Calculations on TiTe2 (R-3m) with r²SCAN+rVV10 yield a reflectance at 450 nm of 34 %, a reflectance at 550 nm of 35 %, a reflectance at 633 nm of 28 % and a reflectance at 650 nm of 28 %.
With DFT (r2SCAN), we obtain for Mn<sub>2</sub>MoGa (P4/mmm) a reflectance at 450 nm of 51 %, a reflectance at 550 nm of 51 %, a reflectance at 633 nm of 46 % and a reflectance at 650 nm of 45 %.
Calculations on Co<sub>2</sub>Sc<sub>3</sub>B<sub>2</sub>N<sub>3</sub> (I4/mmm) with DFT (r2SCAN) yield a reflectance at 450 nm of 37 %, a reflectance at 550 nm of 40 %, a reflectance at 633 nm of 36 % and a reflectance at 650 nm of 37 %.
With DFT (r2SCAN), we obtain for CuAu<sub>6</sub>In (Amm2) a reflectance at 450 nm of 53 %, a reflectance at 550 nm of 63 %, a reflectance at 633 nm of 75 % and a reflectance at 650 nm of 77 %.
With DFT (r2SCAN), we obtain for Y<sub>2</sub>InAl<sub>2</sub> (Cmmm) a reflectance at 450 nm of 54 %, a reflectance at 550 nm of 52 %, a reflectance at 633 nm of 55 % and a reflectance at 650 nm of 56 %.
Calculations on Ta<sub>2</sub>NbMo (Fm-3m) with DFT (r2SCAN) yield a reflectance at 450 nm of 51 %, a reflectance at 550 nm of 49 %, a reflectance at 633 nm of 53 % and a reflectance at 650 nm of 54 %.
Calculations on Ni<sub>2</sub>Te<sub>3</sub> (R-3m) with r²SCAN+rVV10 yield a reflectance at 450 nm of 54 %, a reflectance at 550 nm of 62 %, a reflectance at 633 nm of 66 % and a reflectance at 650 nm of 67 %.
Calculations on AgCuSn2Se4 (Fmm2) with r²SCAN+rVV10 yield a reflectance at 450 nm of 28 %, a reflectance at 550 nm of 35 %, a reflectance at 633 nm of 35 % and a reflectance at 650 nm of 36 %.
Calculations on AgAu<sub>5</sub>Si (P4/mmm) with DFT (r2SCAN) yield a reflectance at 450 nm of 56 %, a reflectance at 550 nm of 73 %, a reflectance at 633 nm of 79 % and a reflectance at 650 nm of 79 %.
With DFT (r2SCAN), we obtain for TiPd<sub>8</sub>Al<sub>2</sub> (C2/m) a reflectance at 450 nm of 63 %, a reflectance at 550 nm of 66 %, a reflectance at 633 nm of 65 % and a reflectance at 650 nm of 64 %.
Calculations on ScNb<sub>2</sub>Pd<sub>9</sub> (I4/mmm) with DFT (r2SCAN) yield a reflectance at 450 nm of 59 %, a reflectance at 550 nm of 57 %, a reflectance at 633 nm of 54 % and a reflectance at 650 nm of 53 %.
With DFT (r2SCAN), we obtain for Ta<sub>2</sub>NbPt (P4<sub>2</sub>/mmc) a reflectance at 450 nm of 68 %, a reflectance at 550 nm of 63 %, a reflectance at 633 nm of 62 % and a reflectance at 650 nm of 62 %.
Calculations on Sn<sub>3</sub>AsP<sub>2</sub> (I4/mmm) with DFT (r2SCAN) yield a reflectance at 450 nm of 71 %, a reflectance at 550 nm of 70 %, a reflectance at 633 nm of 64 % and a reflectance at 650 nm of 63 %.
With DFT (r2SCAN), we obtain for Rh<sub>2</sub>Ga (I4/mmm) a reflectance at 450 nm of 55 %, a reflectance at 550 nm of 66 %, a reflectance at 633 nm of 63 % and a reflectance at 650 nm of 63 %.
Calculations on Hf2NiRh (P21/m) with DFT (r2SCAN) yield a reflectance at 450 nm of 48 %, a reflectance at 550 nm of 54 %, a reflectance at 633 nm of 57 % and a reflectance at 650 nm of 58 %.
With DFT (r2SCAN), we obtain for Hf8Rh2O (C2/m) a reflectance at 450 nm of 49 %, a reflectance at 550 nm of 54 %, a reflectance at 633 nm of 55 % and a reflectance at 650 nm of 56 %.
Calculations on Ba2AgAu2 (Immm) with DFT (r2SCAN) yield a reflectance at 450 nm of 46 %, a reflectance at 550 nm of 53 %, a reflectance at 633 nm of 55 % and a reflectance at 650 nm of 56 %.
With DFT (r2SCAN), we obtain for Nb10Ge6S (P-31m) a reflectance at 450 nm of 48 %, a reflectance at 550 nm of 53 %, a reflectance at 633 nm of 59 % and a reflectance at 650 nm of 59 %.
Calculations on BaY<sub>2</sub>Pt<sub>9</sub> (R-3m) with DFT (r2SCAN) yield a reflectance at 450 nm of 55 %, a reflectance at 550 nm of 60 %, a reflectance at 633 nm of 61 % and a reflectance at 650 nm of 61 %.
With DFT (r2SCAN), we obtain for Ta<sub>2</sub>Rh<sub>3</sub> (Fdd2) a reflectance at 450 nm of 54 %, a reflectance at 550 nm of 57 %, a reflectance at 633 nm of 58 % and a reflectance at 650 nm of 59 %.
Calculations on LaPdSn<sub>5</sub> (P4/mmm) with DFT (r2SCAN) yield a reflectance at 450 nm of 64 %, a reflectance at 550 nm of 68 %, a reflectance at 633 nm of 70 % and a reflectance at 650 nm of 70 %.
With DFT (r2SCAN), we obtain for SrCaZnSi<sub>3</sub> (Fmmm) a reflectance at 450 nm of 46 %, a reflectance at 550 nm of 30 %, a reflectance at 633 nm of 28 % and a reflectance at 650 nm of 28 %.
With r²SCAN+rVV10, we obtain for ZrTe2 (C2/m) a reflectance at 450 nm of 35 %, a reflectance at 550 nm of 45 %, a reflectance at 633 nm of 50 % and a reflectance at 650 nm of 50 %.
With DFT (r2SCAN), we obtain for Sc<sub>6</sub>IrGa<sub>5</sub> (Cmmm) a reflectance at 450 nm of 51 %, a reflectance at 550 nm of 54 %, a reflectance at 633 nm of 57 % and a reflectance at 650 nm of 57 %.
Calculations on Ca<sub>6</sub>Cu<sub>2</sub>Sn<sub>7</sub> (C2/m) with DFT (r2SCAN) yield a reflectance at 450 nm of 50 %, a reflectance at 550 nm of 48 %, a reflectance at 633 nm of 46 % and a reflectance at 650 nm of 46 %.
Calculations on Sr<sub>2</sub>ZnGa (Fm-3m) with DFT (r2SCAN) yield a reflectance at 450 nm of 68 %, a reflectance at 550 nm of 61 %, a reflectance at 633 nm of 58 % and a reflectance at 650 nm of 58 %.
With DFT (r2SCAN), we obtain for Y<sub>2</sub>PdAu (Amm2) a reflectance at 450 nm of 45 %, a reflectance at 550 nm of 51 %, a reflectance at 633 nm of 53 % and a reflectance at 650 nm of 55 %.
Calculations on Pd<sub>2</sub>CuBi (Fm-3m) with DFT (r2SCAN) yield a reflectance at 450 nm of 55 %, a reflectance at 550 nm of 46 %, a reflectance at 633 nm of 39 % and a reflectance at 650 nm of 40 %.
With r²SCAN+rVV10, we obtain for Y4GaPTe2 (P2/m) a reflectance at 450 nm of 32 %, a reflectance at 550 nm of 31 %, a reflectance at 633 nm of 31 % and a reflectance at 650 nm of 32 %.
Calculations on ZrNiBC (P4/nmm) with DFT (r2SCAN) yield a reflectance at 450 nm of 48 %, a reflectance at 550 nm of 48 %, a reflectance at 633 nm of 51 % and a reflectance at 650 nm of 52 %.
With DFT (r2SCAN), we obtain for LaHfZrIr<sub>2</sub> (I-4m2) a reflectance at 450 nm of 43 %, a reflectance at 550 nm of 50 %, a reflectance at 633 nm of 54 % and a reflectance at 650 nm of 54 %.
With DFT (r2SCAN), we obtain for LaHgGe (C2/m) a reflectance at 450 nm of 45 %, a reflectance at 550 nm of 44 %, a reflectance at 633 nm of 45 % and a reflectance at 650 nm of 45 %.